DFT-PBEsol predicts that a neutral missing O atom (next to 3 Mg and 3 Ni) in Ni3Mg5O8 (No. 166) (32-atom simulation cell, with respect to the elemental phases) has a ΔEf of 4.16 eV.

DFT (r2SCAN) predicts that the (100) surface of GdNiO3 (Pnma) (5.5 Å film) has an ionization energy of 5.92 eV.

DFT (r2SCAN) gives Sc substituting for Co in Co2ZrSi2 (I4/mmm) (1 in 10) a length of lattice vector a of 3.757 Å, a c of 9.809 Å, a mean distance between the dopant and its 4 nearest neighbours of 2.467 Å and a change in cell volume per atom of 4.265 %.

DFT-PBEsol gives ZnPtBa (No. 187) (remark: without LO-TO splitting) a highest-frequency Γ mode without LO–TO splitting of 184 cm⁻¹.

DFT (LDA) predicts that the (11-20) surface of B4P2AsSb (R3m) (6.7 Å film) has an ionization energy of 5.34 eV.

hybrid DFT (HSE06) gives the AuZr (110) surface (No. 129) (t_film = 12.4 Å) (remark: doubtful: it includes the strain energy of another functional's geometry) a specific surface energy of 1.55 J m-2.

hybrid DFT (HSE06) gives the TlThTe2Br (001) surface (No. 11) (t_film = 9.1 Å) an ionization energy of 6.28 eV.

r2SCAN+rVV10 predicts that a neutral missing C atom (site 1 of 5) in Nb2Si3C5 (No. 156) (40-atom supercell) has a density of states within about 0.4 eV of the Fermi energy of 0.305 states/eV per atom.

hybrid DFT (HSE06) predicts that neutral Hf on the Ti site (14-fold site) in Ti4HfN (No. 2) (36-atom simulation cell, with respect to the elemental phases) (remark: doubtful: it includes the strain energy of another functional's geometry) has a ΔEf of 0.33 eV.

DFT-PBEsol predicts that Zn substituting for Cu in SnCu4Sc (No. 216) (substitution level 1/16) has a density of states within about 0.4 eV of the Fermi energy of 0.599 states/eV per atom.

DFT (r2SCAN) gives ZrMnSrN3 (No. 11) (remark: doubtful) a formation enthalpy of -1.13 eV per atom.

DFT (LDA) predicts that HfZr3Ni6 (Cm) (remark: doubtful: it includes the strain energy of another functional's geometry) has a ΔH_mix relative to Zr2Ni3 (Cmce) and Hf2Ni3 (Cmce) of 0.470 meV/atom.